Computed values

When a single O atom adsorbed on Ir(100) is calculated with r²SCAN+rVV10, the nearest-neighbor Ir distance at the lowest-energy site is 1.91 angstrom, the z_ad − z_top(clean) at the lowest-energy site is 1.36 angstrom, the Bader charge at the most stable site is -0.78 e and the adatom spin moment magnitude (Hirshfeld) at the preferred adsorption site is 0.00 μB.